DFT results

interstitial H atom close to the interface of amorphous HfO2 with single-layer MoS2, 4.3 Å into the amorphous HfO2 from interface 1, bonded to 1 Hf + 1 O at charge +1, bonded to 2 Hf at charge -1, Fermi level at the VBM of monolayer MoS2, against H2 molecules
functional: HSE06+D3(BJ)
remark: one site in one model; its depth differs with its charge; not checked against measurements
formation energy (charge -1): 3.34 eV

vacant O site near the boundary between non-crystalline Al2O3 and non-crystalline SiO2, 0.6 Å into the amorphous Al2O3 from interface 1, at a site bonded to 1 Al + 1 Si, Fermi level at the VBM of amorphous Al2O3, against O2 molecules
functional: HSE06
remark: one site in one model; a lower structure may be missing; not checked against measurements
formation energy (charge +2): 0.01 eV